First-principles data

crystal	symmetry	theory	shear modulus (Hill average) [GPa]	Young's modulus (Hill average) [GPa]	Poisson's ratio (Hill average)	longitudinal speed of sound in a polycrystal [km/s]	transverse speed of sound in a polycrystal [km/s]	elastic Debye temperature [K]
Ba2SrNb3O9	P4/mmm	SevenNet-l3i5 (machine-learned potential)	74.35	194.3	0.307	6.584	3.476	478.6